Computed values

When the reactant complex of the gas-phase protolysis Ru(EtCp)(dmpd) + HCOOH → Ru(EtCp)(HCOO) + Hdmpd (singlet; Hdmpd: 2,4-dimethyl-1,3-pentadiene, dmpd: 2,4-dimethylpentadienyl) is calculated with ωB97X-D3(BJ), the r(H–C) for the bond made in the reaction is 2.35 Å and the MBO(H–C) for the bond formed during the reaction is 0.03.